Computed values

| Formula | Space group | Method | Calculated widest gap near the Fermi level [eV] | Calculated gap between filled and empty levels [eV] |
|---|---|---|---|---|
| GaAlS3 | C2/m | PBEsol+D3 | 1.206 | 1.206 |
| ordered Ge₀.₂₅Si₀.₇₅O₂ | Cmmm | HSE06 hybrid DFT | 5.808 | 5.808 |